DFT results

[r2SCAN meta-GGA] monoclinic Cu3Ni3Sn2 [Pm]: density of states within about 0.4 eV of the Fermi energy = 0.484 states/eV per atom, ΔH_mix relative to Cu3Sn (Pmmn) and Ni3Sn (Pmmn) = 1.913 meV atom⁻¹
[HISS] Y2PtZn3 [Pmm2], neutral Zn vacancy (next to 1 Pt and 2 Zn), 24-atom cell: density of states within about 0.4 eV of the Fermi energy = 0.512 states/eV per atom
[rVV10] monoclinic Ta3WS7Se [Cm], antimony on the sulfur site (site 2 of 7), substitution level 1/21: substitutional energy = 2.53 eV
[DFT (PBEsol)] tetragonal Nb2FeNiSn2 [I-42d]: CBM effective mass = 0.82 mₑ
[EV93] rhombohedral BaCaSbBr [R-3m]: calculated max. energy gap near EF = 2.312 eV, calculated energy gap between occupied and unoccupied states = 2.312 eV
[DFT (PBEsol)] orthorhombic Cu2HgGeS2Te2(110) slab [Fmm2], film thickness 8.7 Å (remark: doubtful: the cells may differ in a second way, such as a distortion that only some of them made, so their differences needn't come from the stated change): surface energy σ = 0.44 J/m^2
[DD-r2SCANH] O1-NiO2 [P-3m1]: calculated max. energy gap near EF = 2.256 eV, calculated energy gap between occupied and unoccupied states = 2.256 eV
[PET-MAD-S 1.6 (machine-learned potential)] hexagonal BaCdOPo [P6_3mc]: bulk modulus K = 44 GPa